First-principles data

Q: What does DFT (r2SCAN) give for NaSr3GeSe3 in I-43m?
A: The energy of formation is -1.76 eV/atom.

Q: What does hybrid DFT (HSE06) give for bismuth oxytelluride in I4/mmm?
A: The calculated band gap is 0.30 eV.

Q: What does hybrid DFT (HSE06) give for Pb₃Mg₂Se₅ in R3̄m?
A: The calculated least direct gap is 1.17 eV and the calculated band gap with spin-orbit coupling is 0.51 eV.

Q: What does DFT (r2SCAN) give for the (111) face of IrPd₃Pt₄Si₄ in P4̄3m (remark: on the IrPt3 side of (111), next to Ir)?
A: The barrier to splitting gaseous CH4 in r2SCAN is 0.38 eV, the barrier to splitting adsorbed CH4 in r2SCAN is 0.50 eV, the transition-state energy for splitting CH4 in r2SCAN is 0.38 eV and the energy of CH4's fragments side by side in r2SCAN is 0.04 eV.

Q: What does DFT (r2SCAN) give for AuHf4Te8 in P-3m1?
A: The energy of formation is -0.82 eV/atom.

Task: estimate the r2SCAN+U+rVV10 result for Ba₂NiF₆ in I4/mmm.
Answer: net moment 0.00 μB/atom

Task: estimate the DFT (r2SCAN) result for NiBi₃ in Pnma.
Answer: bulk modulus 22 GPa

Task: estimate the r2SCAN+rVV10 result for La₂TaRu₃ in R3̄m (remark: the magnetic order is undecided).
Answer: largest atomic moment 0.18 μB, magnetisation 0.05 T, size of the spin polarisation at Fermi level 25 % and lead of parallel spins over the best other order 1 meV per magnetic atom

Task: estimate the r2SCAN+rVV10 result for Mg6AsP3 in Ia-3.
Answer: density 2.37 g/cm³, energy above competing phases 2 meV/atom and cohesive energy 3.26 eV/atom

Q: What does DFT (r2SCAN) give for the (100) face of Sc₂AsP in Fd3̄m?
A: The work function is 4.33 eV.

Task: estimate the r2SCAN+rVV10 result for a neutral Te vacancy (V_Te) in Ba₃Ge₄Te in Pnma (Te-rich).
Answer: defect formation energy 4.13 eV

Task: estimate the DFT (r2SCAN) result for Na2ZnNiO4 in P2/m.
Answer: energy of formation -1.42 eV/atom

Q: What does hybrid DFT (HSE06) give for Ga3AsSe3 in Pc?
A: The calculated least direct gap is 1.78 eV and the calculated band gap with spin-orbit coupling is 1.72 eV.
In the lab, Ga2.25As0.75Se2.25 (alloy, sphalerite, F-43m) shows a band gap of 1.7 eV (conductivity and Hall vs temperature).

Q: What does r2SCANh give for Ca₄HfN₄ in I4̄2m?
A: The calculated band gap is 1.72 eV.

Task: estimate the DFT (r2SCAN) result for Sc₂ZrPb₃B₄ in P6̄m2.
Answer: volume 16.7 Å³/atom

Q: What does r2SCAN+rVV10 give for Ag in an interstitial position (Agᵢ) in Mg₃In₂SnTe₈ in P4̄ (remark: may include the filling of a band)?
A: The binding energy of one added Ag atom is 0.21 eV.

Task: estimate the DFT (r2SCAN) result for the (001) face of TiPt₂Cd in Pmma.
Answer: surface energy 0.91 J/m2

Task: estimate the RPBE result for the (001) surface of Rh4GeSbAs2 in Pm.
Answer: adsorption energy of H by RPBE 0.00 eV

Q: What does r2SCAN+rVV10 give for the (010) face of CdZn₂Sn₃N₆ in Pc?
A: The ionization energy is 5.10 eV.

Q: What does DFT (r2SCAN) give for hexagonal lanthanum oxysulphide?
A: The shear modulus is 53 GPa and the Young's modulus is 135 GPa.

Q: What does DFT (r2SCAN) give for YTiNbO₆ in P2₁/c?
A: The energy of formation is -3.41 eV/atom.

Task: estimate the hybrid DFT (HSE06) result for LiH2AsO4 in Pna21.
Answer: calculated least direct gap 6.34 eV

Q: What does the study of doping limits (r2SCAN+rVV10, against HSE06's band edges) give for Ba₂HoInSe₅ in Cmc2₁?
A: The n-type doping limit below the conduction-band bottom is -0.18 eV and the p-type doping limit above the valence-band top is -0.14 eV.

Task: estimate the DFT (r2SCAN) result for ScNbCN in R3m.
Answer: volume 11.3 Å³/atom